Calculated properties

[r²SCAN+rVV10] Ge(110) surface with each topmost Ge atom bonded to one H atom, etch step (*Ge)(*GeH)2GeH + HCl(g) → (*Ge)(*GeH)2GeCl + H2(g) (HCl replacing H), 1.36 nm² surface cell (remark: this method missed its lab check on barriers): energy barrier from the adsorbed reactants to the transition state = 1.31 eV, E(TS) − E(separated reactants) = 1.16 eV
[HSE06-D3(BJ)//r²SCAN+rVV10] Si(111), with one H on each top Si atom, etch step (*Si)3SiH + HF(g) + H2O(g) → (*Si)2SiHF + *SiH + H2O(g) (HF breaking the Si-Si back bond, with H2O as the proton's relay), 1.15 nm² cell (remark: r2SCAN+rVV10 missed its lab check on barriers): intrinsic activation energy (relative to the adsorbed reactant) = 2.28 eV, energy of the transition state relative to the isolated reactants = 1.65 eV, reverse reaction barrier with the products still adsorbed = 1.99 eV
[HSE06-D3(BJ)//r²SCAN+rVV10] dehydrated a-SiO₂ (1.4 free OH nm⁻², strained and exposed Si), reaction RuO4 → RuO3* + O* (opening one of the surface's Si-O bonds), 1.45 nm² supercell (remark: r2SCAN+rVV10 missed its lab check on barriers; a higher saddle may lie on the way; an unconfirmed saddle; one patch of a glass that a learned potential made; the slab has a lower form): Ea from the adsorbed state = 0.49 eV, apparent barrier (transition state vs. separated reactants) = -0.24 eV
[RPBE//r²SCAN+rVV10] amorphous Si₃N₄ functionalized with NH₂ (4.3/nm²) and NH (4.3/nm²), etch step (*N)2SiF2 + HF(g) → (*N)SiF3 + *NH (HF breaking the Si-N back bond; once the site has reacted with 1 HF), at the Si atom initially bonded to two F (1.59, 1.61 Å) and two N (1.73, 1.75 Å), 1.73 Å bond cleaved, 1.16 nm² surface cell (remark: r2SCAN+rVV10 missed its lab check on barriers; its edge-sharing tetrahedra may be unusually reactive; one patch of a glass that a learned potential made; one site of one small amorphous model; the surface is metastable, as it has a lower form): energy barrier from the adsorbed reactants to the transition state = 1.23 eV, E(TS) − E(separated reactants) = 1.16 eV, backward barrier = 0.71 eV
[r²SCAN+rVV10] pristine bixbyite In₂O₃(111) surface, ligand transfer O* + SOCl2 → O-SOCl* + Cl*, which hands Cl to a top In atom (originally bonded to 5 O), 1.78 nm² surface cell (remark: not checked against measurements; the barrier may be largely the molecule's release from another site; the ligand ends on another atom): intrinsic activation energy (relative to the adsorbed reactant) = 0.64 eV, energy of the transition state relative to the isolated reactants = -0.45 eV, barrier height for the reverse reaction = 2.19 eV
[rev-vdW-DF2//r²SCAN+rVV10] otherwise hydrogen-terminated Si(001) 2x1 surface, reaction SiCl3* + H* → SiCl2* + HCl(g) (elimination from an adsorbed fragment; the group's Cl leaves with the other site's H, and its Si atom bonds to that site) at neighbouring atoms of two dimers in one row (Ge-SiCl3 and Ge-H), 2.36 nm² surface cell (remark: not checked against measurements): reaction barrier = 2.54 eV, reverse activation barrier measured from the adsorbed final state = 1.04 eV
[optB88-vdW//r²SCAN+rVV10] clean amorphous Al₂O₃, reaction MoOCl4 → MoOCl3* + Cl*, 1.11 nm² supercell (remark: r2SCAN+rVV10 missed its lab check on barriers; one patch of a glass that a learned potential made; the adsorbed molecule has a nearly broken bond): Ea from the adsorbed state = 0.82 eV
[r²SCAN+rVV10] TiN(100) surface without adsorbates, reaction BH3 → BH2* + H* (dissociative adsorption), 1.16 nm² surface cell (remark: this method missed its lab check on barriers): activation barrier from the adsorbed state = 1.56 eV, apparent activation energy (TS relative to the separated reactants) = -0.97 eV, reverse activation barrier Ea(rev) = 0.41 eV
[ωB97M-V//r²SCAN+rVV10] (112̄0) facet of α-AlF₃, ligand transfer F* + Si(CH3)4 → CH3* + SiF(CH3)3, which hands CH3 to a top Al atom (originally bonded to 5 F), 1.39 nm² surface cell (remark: r2SCAN+rVV10 missed its lab check on barriers): intrinsic activation energy (relative to the adsorbed reactant) = 1.07 eV, energy of the transition state relative to the isolated reactants = 0.43 eV, reverse reaction barrier with the products still adsorbed = 1.13 eV, effective barrier including desorption, defined as the largest rise from any state to a later state = 1.07 eV